hafnium telluride (HfTe) (space group P4/nmm)
functional: optB86b-vdW
density of Hf d states at the Fermi level: 1 per eV per Hf atom